DFT results

Task: estimate the HSE06 ΔSCF on r2SCAN+rVV10 geometries result for an N atom (in C11H24HfN3; bonded to 2 C and Hf; one of 2 alike) of reacted HfCp(NMe2)3 (split into C9H17HfN2 (on O) and C2H7N (with H from the slab, with no bond to the surface)) on a-HfO2 functionalized with OH at 6.7 groups/nm² (0.84 nm⁻² coverage) (remark: not checked against measurements; one small patch, and a learned potential made the glass; other products may be lower).
Answer: N 1s core-level shift (CLS) from the N site with 2 C and one Hf as bonded neighbors in gas-phase Hf(C5H5)(NMe2)3 -1.59 eV

Q: What does r²SCAN give for a substitutional P impurity at the Zr site in ferroelectric orthorhombic ZrO2?
A: The d_min(P–O), q = +1 is 1.54 Å, the off-centre displacement of the P atom at charge +1 is 0.77 Å, the d_min(P–O), q = -1 is 1.64 Å and the off-centre displacement of the P atom at charge -1 is 0.59 Å.

Q: What does ωB97M-V//ωB97X-D3(BJ) give for the gas-phase dissociative ionization e⁻ + RuMeF → RuMe + F⁺ + 2 e⁻ (remark: not checked against measurements)?
A: The 0 K thermochemical limit for the reaction is 21.97 eV.

Q: What does rev-vdW-DF2 give for an ordered monolayer of the thiol C8H18S (R-SH → RS* + H*, R = octyl, H* on a surface anion) on clean (10-10) facet of AlN (areal density 3.24 nm⁻², 1-molecule supercell) (remark: this kind of calculation missed its lab check; such changes were mostly too negative)?
A: The ΔWF upon coating (vacuum-level offset, band bending not included) is -0.90 eV.

Task: estimate the HSE06 ΔSCF result for a Si atom (bonded to 2 O at 1.61 to 1.63 Å and 2 Si at 2.33 to 2.34 Å; 0.5 Å into the Si from the Si/SiO2 interface at the channel's upper face) in a stack of HfO2/SiO2/Si(001) structure with nitridation of the SiO2 layer (remark: atoms' shifts narrowly missed their lab check; one small model of the interface; the frozen core made Si's shifts 12% too large in test molecules).
Answer: Si 2p core-electron binding energy shift (ΔCEBE), with the average inside the silicon set to zero 1.60 eV

Q: What does GGA-PBEsol give for a substitutional N impurity at the Si site in α-MoSi2 (remark: not checked against measurements)?
A: The ΔE^f (hydrostatic, ΔV/V_0 = -1.5%) is -58 meV, the ΔE^f (hydrostatic, ΔV/V_0 = +1.5%) is 52 meV, the formation energy relative to the unstrained crystal at -2% biaxial strain in the (001) plane is -512 meV, the formation energy relative to the unstrained crystal at +2% biaxial strain in the (001) plane is 434 meV, the formation energy change ΔE_form (uniaxial stress ∥ [100], -1% strain) is -95 meV and the formation energy change ΔE_form (uniaxial stress ∥ [100], +1% strain) is 83 meV.

Task: estimate the rev-vdW-DF2 result for Cu_Mo in free-standing monolayer 2H-MoTe2 (remark: such values missed their lab check).
Answer: charge-state transition level (0/1-) referenced to the VBM 0.67 eV, charge-state transition level (0/1-) under the CBM 0.44 eV, position of the 0/-1 defect transition level relative to E_vac -4.42 eV, charge-state transition level (1-/2-) referenced to the VBM 1.31 eV, charge-state transition level (1-/2-) under the CBM -0.20 eV and position of the -1/-2 defect transition level relative to E_vac -3.77 eV

Q: What does r2SCAN on r2SCAN+rVV10 geometries give for intact adsorbed SiMe3(NMe2) on bare (110) face of RuAl (1.00 nm⁻² coverage)?
A: The Φ_(surface+adsorbate) is 3.52 eV.

Task: estimate the HSE06-D3(BJ)//r2SCAN+rVV10 result for the etch step (*O)SiF3 + ClF3(g) → *OClF2 + SiF4(g) (ClF3 breaking the last Si-O back bond; once the site has reacted with 1 HF) on a-SiO2 with 4.1 F atoms/nm² (initial d(Si-F) = 1.56, 1.57, 1.57 Å and d(Si-O) = 1.61 Å at the reacting Si, 1.61 Å bond broken, cell area 1.45 nm²) (remark: one edge is a state of the slab's back; one patch of a glass that a learned potential made; one site of one small amorphous model; the surface is metastable, as it has a lower form).
Answer: calculated band gap of the thin slab before the reaction step, including surface states 7.63 eV, HOMO level of the slab before the etch step (E_vac = 0) -9.85 eV, lowest unoccupied level of the slab relative to the vacuum level before reaction -2.22 eV and calculated thin-slab bandgap (transition state, surface states included) 4.16 eV

Task: estimate the rev-vdW-DF2 with HSE06 band edges result for the Ta interstitial in alpha-As2Se3 (chemical potentials referenced to the elemental phases) (remark: a lower state may be missing; not checked against measurements).
Answer: defect formation energy with E_F halfway between the VBM and CBM 0.30 eV and q minimizing the formation energy E_f(q) at E_F = E_g/2 above the VBM 1 e

Task: estimate the harmonic transition-state theory on RPBE//rev-vdW-DF2 result for the reaction Al(C2H5)2(Cp)* → Al(C2H5)(Cp)* + C2H5* on Al-terminated Al3Ti(110) (remark: the barrier may be far too high, as the path may not begin at the reactant's lowest pose; the saddle is mainly another motion than the bond's breaking; the reactant is unbound in this method, so this means little).
Answer: log10(k_1/s⁻¹), forward step, T = 200 °C 9.3, log10(k_1/s⁻¹), forward step, T = 300 °C 10.0 and log10(k_1/s⁻¹), forward step, T = 400 °C 10.5

Q: What does ωB97X-D3(BJ) give for the transition state of the gas-phase protolysis Pt(MeCp)(CH3)3 + HI → Pt(MeCp)(CH3)2I + CH4 (singlet path, step 2 of 2)?
A: The r_Pt–C (bond cleaved in the reaction) is 2.63 Å, the Mayer bond index of the Pt-C bond that the reaction cleaves is 0.30, the r_H–I (bond cleaved in the reaction) is 2.76 Å, the Mayer bond index of the H-I bond that the reaction cleaves is 0.10, the Pt–I distance (bond formed in the reaction) is 3.64 Å and the Mayer bond order (MBO) of the Pt–I bond created during the reaction is 0.25.

Q: What does rev-vdW-DF2//r2SCAN+rVV10 give for the reaction O-H* + Ru(EtCp)(dmpd) → O-Ru(dmpd)* + EtCpH (Ru(EtCp)(dmpd) = (2,4-dimethylpentadienyl)(ethylcyclopentadienyl)ruthenium) on amorphous TiO2 with 4.1 OH per nm² (1.46 nm² cell) (remark: not checked against measurements; one patch of a glass that a learned potential made)?
A: The energy of the adsorbed products relative to the separated reactants is -0.49 eV, the overall reaction energy, separated reactants to separated products is 1.09 eV and the product desorption energy is 1.59 eV.

Task: estimate the rev-vdW-DF2 result for Al(C2H5)3Cl(a) → Al(C2H5)3(a) + Cl(a) on NiAl(110)-Al/Ni (remark: this method missed its lab check; only an estimate, as no saddle converged).
Answer: activation barrier relative to the adsorbed reactant 0.43 eV

Q: What does ωB97M-V//ωB97X-D3(BJ) give for the reaction In(OAc)2(g) + e⁻ → In(OAc)⁻(g) + OAc(g) (remark: not checked against measurements)?
A: The 0 K thermochemical limit for the reaction is 1.99 eV.

Task: estimate the scalar-relativistic r2SCAN result for a free pair of neutral phosphorus and manganese atoms (in the lowest electronic state located).
Answer: energy separation of the two lowest-lying electronic configurations found at an internuclear distance of 0.5 Å 0.88 eV, energy separation of the two lowest-lying electronic configurations found at an internuclear distance of 0.8 Å 0.35 eV, energy separation of the two lowest-lying electronic configurations found at an internuclear distance of 0.9 Å 0.28 eV, energy separation of the two lowest-lying electronic configurations found at an internuclear distance of 1 Å 0.08 eV, energy separation of the two lowest-lying electronic configurations found at an internuclear distance of 1.1 Å 0.05 eV and energy separation of the two lowest-lying electronic configurations found at an internuclear distance of 1.2 Å 0.09 eV

Task: estimate the optB88-vdW//rev-vdW-DF2 result for adsorbed O atom on C-precovered Mo(110), C precoverage 7.1 × 10¹⁴ cm⁻² (cell cross-section 1.12 nm^2) (remark: the same calculation in rev-vdW-DF2 missed its lab check on clean surfaces; the surface itself rearranges; the layer rearranges into a lower form than its reference; the layer has a lower arrangement that the search missed; the search may have missed a lower arrangement of the layer; may include a further rebuilding of the surface).
Answer: formation energy relative to H2O(g) and H2(g) -2.03 eV and coverage-induced change in adsorption energy from the clean surface (positive if weaker) -0.12 eV

Q: What does optB88-vdW//rev-vdW-DF2 give for the reaction Hf(CH3NCH2)* → Hf* + CH3NCH2* on Hf/N-terminated HfN(100) (remark: the same calculation in rev-vdW-DF2 missed its lab check; the program warned about an electronic state)?
A: The activation barrier relative to the adsorbed reactant is 1.56 eV.

Task: estimate the HSE06 on r2SCAN geometries result for an In atom (bonded to 5 O and 1 H; to 6 O without the defect; 1.86 Å from the defect) at interstitial H (charge -1; as H on metal; nearest metals Zn at 1.7 Å, In at 1.9 Å, Zn at 2.6 Å, Zn at 3.4 Å and Ga at 3.4 Å) in amorphous-phase InGaZnO4 (remark: such values missed their lab check, which had only other elements; a learned potential made the glass; usually not the lowest form at this charge).
Answer: ¹¹⁵In quadrupolar coupling constant C_Q 208 MHz

Task: estimate the rev-vdW-DF2//r2SCAN+rVV10 result for the reaction Cl* + H* → HCl (ligand's removal by adsorbed hydrogen; following HCl → Cl* + H*) on clean Ir(111) (periodic surface cell, 1.02 nm²) (remark: not checked against measurements).
Answer: reaction energy including product desorption 1.26 eV, surface reaction energy excluding product desorption 1.04 eV and E_des of the gaseous product 0.22 eV

Q: What does RPBE on rescaled r2SCAN geometries give for diffusion of interstitial N in tetragonal AlTi (P4/mmm) (remark: not checked against measurements; run without spin, though r2SCAN would give the crystal moments; reaching this path from the most stable site may cost more)?
A: The diffusion barrier in the (001) plane without zero-point correction is 1.98 eV and the migration energy E_m within the (001) plane including r2SCAN ZPE is 1.95 eV.

Task: estimate the r2SCAN with semicore states result for an O atom (bonded to 2 Ga and 1 Zn at 1.84 to 1.96 Å) in amorphous InGaZnO_x (In/Ga/Zn molar ratio 1/1/4) (defect-free, melt-quenched sample 1) (remark: such values missed their lab check; a learned potential made the glass).
Answer: ¹⁷O quadrupole coupling constant (C_Q) 5.47 MHz

Q: What does transition-state theory on rev-vdW-DF2//r2SCAN+rVV10 give for the reaction [C4H7O]* + Hf(NMe2)4 → NMe2* + [C4H7O]Hf(NMe2)3* (Hf(NMe2)4 = tetrakis(dimethylamido)hafnium) at a full inhibitor layer of butanal (bound by butanal → C4H7O* + ½ H2; 5.6 per nm²), less one molecule per cell, on bare TiN(100) (1.78 nm² cell, gas at 10 Pa) (remark: not checked against measurements; an unconfirmed saddle; the product can fall back, so it assumes a further step that takes 1 s; with estimated vibrations)?
A: The log₁₀ of the net reaction rate per surface site (s⁻¹) at 150 °C, side reactions ignored is -33.4, the log₁₀ of the net reaction rate per surface site (s⁻¹) at 250 °C, side reactions ignored is -31.1 and the log₁₀ of the net reaction rate per surface site (s⁻¹) at 350 °C, side reactions ignored is -29.5.

Q: What does HSE06 give for the fluorine-on-oxygen substitutional defect in amorphous indium-gallium-zinc oxide (In:Ga:Zn molar ratio of 3:1:1) (E_F at the conduction band edge, referenced to half the total energies of F2 and O2) (remark: a learned potential made the glass; not checked against measurements; the sites that gave a value needn't be typical; some sites trap no further electrons; some of its traps are shallow in r2SCAN, and may ionise in a larger cell)?
A: The formation energy spread (1σ) over sites at charge -1 is 0.65 eV.